DFT results

Co2Mo2W in I4mm, tetragonal | DFT (PBEsol) | density of states within about 0.2 eV of the Fermi level 1.102 states/eV per atom | spin polarisation near the Fermi level -39.69 % | shear modulus (Hill average) 105.3 GPa | Young's modulus (Hill average) 275.4 GPa | elastic constant C11 316.0 GPa | elastic constant C12 214.0 GPa
Ir4Mn in I4/m, tetragonal, (001)-oriented surface, 5.7 Å film | HSEsol (remark: not the ground state; doubtful: it includes the strain energy of another functional's geometry) | surface energy 3.23 J/m²